DFT results

[harmonic transition-state theory on RPBE//rev-vdW-DF2] the reaction Rh(cod)(Cp)* → Rh(cyclo[CH2CH2CHCHCH2CHCHCH])(Cp)* + H* on Rh(111), cod: 1,5-cyclooctadiene: log10 of the reactive sticking coefficient at 300 °C = -13.2
[harmonic transition-state theory on optB88-vdW//rev-vdW-DF2] MoO2Br2(a) → MoOBr2(a) + O(a) on the Mo(110) surface with a preadsorbed oxygen density of 10.7 atoms/nm², surface cell area 1.12 nm² (remark: the same calculation in rev-vdW-DF2 missed its lab check on clean surfaces' barriers; the layer has a lower arrangement that the search missed; the saddle has no imaginary mode on a rigid slab; the layer rearranges into a higher form than its reference, and a lower one may exist; an earlier saddle may be higher; may be too fast, as any rise to the separated fragments isn't counted): log10 γ (reaction probability per gas-phase collision with the surface, no blocking by the layer, 300 °C) = 0.0
[harmonic transition-state theory on rev-vdW-DF2] the reaction HCN* → CH* + N* on Ru(0001) precovered with 9.8 CH per nm², 1.02 nm² cell (remark: this method missed its lab check on clean surfaces' barriers; any barrier to entering the layer is left out): log10 γ (reaction probability per gas-phase collision with the surface, no blocking by the layer, 300 °C) = 0.0
[harmonic transition-state theory on rev-vdW-DF2] reaction Cu(hfac)2* → Cu(hfac)* + hfac* on Al-terminated θ-CuAl2(001) precovered with 0.5 hfac per nm², 1.83 nm² cell, hfac: hexafluoroacetylacetonate (remark: this method missed its lab check on clean surfaces' barriers; the surface itself rearranges; no saddle was found on the path; may be too fast, as any rise to the separated fragments isn't counted): log10 γ (reaction probability per gas-phase collision with the surface, no blocking by the layer, 300 °C) = 0.0
[harmonic transition-state theory on r2SCAN+rVV10//rev-vdW-DF2] decomposition of SiCl4* to SiCl3* + Cl* over silicon-terminated tetragonal MoSi2(112) with preadsorbed nitrogen (7.3 atoms/nm²), surface cell area 1.24 nm² (remark: the same calculation in rev-vdW-DF2 missed its lab check on clean surfaces' barriers; the layer has a lower arrangement that the search missed; the surface itself rearranges; may include a further rebuilding of the surface): log10 γ (reaction probability per gas-phase collision with the surface, no blocking by the layer, 300 °C) = -7.2